Computed values

Within LDA (VWN), trigonal Sc2Ge2S5 (space group P-3m1, trigonal) is found to have an electron effective mass m* of 0.35 m_e.